PBEsol on HSE06 bands+SOC gives tetragonal PtS (+0.75% shear strain between [001] and [100]) an electron mobility at 300 K (mean over directions) of 383.0 cm²/(V s).
PBEsol on HSE06 bands+SOC gives MgS [P42/mnm, #136] an electron mobility at 300 K (mean over directions) of 224.0 cm²/(V s), an electron mobility at 300 K (in the basal plane) of 213.7 cm²/(V s) and an electron mobility at 300 K (along c) of 244.7 cm²/(V s).
PBEsol on HSE06 bands+SOC gives GaAl3N4 [Amm2] an electron mobility at 300 K (mean over directions) of 599.3 cm²/(V s), an electron mobility at 300 K (along the stress) of 546.5 cm²/(V s), an electron mobility at 300 K (across the stress, on average) of 625.8 cm²/(V s), a hole mobility at 300 K (mean over directions) of 62.58 cm²/(V s), a hole mobility at 300 K (along the stress) of 135.5 cm²/(V s) and a hole mobility at 300 K (across the stress, on average) of 26.12 cm²/(V s). Experimentally, Al0.75Ga0.25N (alloy, P63mc) has an electron mobility of 23.3 cm²/(V s) (film, 8.1e+18 carriers per cm³, n-type, Si-doped).
PBEsol on HSE06 bands+SOC predicts that Ga2TeS [R3m, #160] (at 2 GPa) has an electron mobility at 300 K (mean over directions) of 774.2 cm²/(V s), an electron mobility at 300 K (in the basal plane) of 636.9 cm²/(V s), an electron mobility at 300 K (along c) of 1049 cm²/(V s), a hole mobility at 300 K (mean over directions) of 138.4 cm²/(V s), a hole mobility at 300 K (in the basal plane) of 172.5 cm²/(V s) and a hole mobility at 300 K (along c) of 70.10 cm²/(V s).
PBEsol on HSE06 bands+SOC gives Al2BP2As [P3m1, #156] (+0.5% biaxial strain in the (0001) plane) an electron mobility at 300 K (mean over directions) of 456.3 cm²/(V s), an electron mobility at 300 K (in the strained plane, on average) of 430.2 cm²/(V s), an electron mobility at 300 K (normal to the strained plane) of 508.4 cm²/(V s), a hole mobility at 300 K (mean over directions) of 277.4 cm²/(V s), a hole mobility at 300 K (in the strained plane, on average) of 384.3 cm²/(V s) and a hole mobility at 300 K (normal to the strained plane) of 63.55 cm²/(V s).
PBEsol on HSE06 bands+SOC gives Al2SrC2 [P-3m1, #164] (+1.6% biaxial strain in the (0001) plane) an electron mobility at 300 K (mean over directions) of 191.7 cm²/(V s), an electron mobility at 300 K (in the strained plane, on average) of 239.9 cm²/(V s), an electron mobility at 300 K (normal to the strained plane) of 95.29 cm²/(V s), a hole mobility at 300 K (mean over directions) of 60.10 cm²/(V s), a hole mobility at 300 K (in the strained plane, on average) of 72.22 cm²/(V s) and a hole mobility at 300 K (normal to the strained plane) of 35.88 cm²/(V s).
PBEsol on HSE06 bands+SOC gives SiGe [P-4m2, #115] (+1% uniaxial strain along [100]) (remark: doubtful) an electron mobility at 300 K (mean over directions) of 1154 cm²/(V s), an electron mobility at 300 K (along the stress) of 1814 cm²/(V s), an electron mobility at 300 K (across the stress, on average) of 824.0 cm²/(V s), a hole mobility at 300 K (mean over directions) of 1828 cm²/(V s), a hole mobility at 300 K (along the stress) of 732.5 cm²/(V s) and a hole mobility at 300 K (across the stress, on average) of 2376 cm²/(V s).
PBEsol on HSE06 bands+SOC predicts that MgZn3O4 [Cmmm] has an electron mobility at 300 K (mean over directions) of 302.6 cm²/(V s), an electron mobility at 300 K (along the stress) of 308.2 cm²/(V s) and an electron mobility at 300 K (across the stress, on average) of 299.8 cm²/(V s).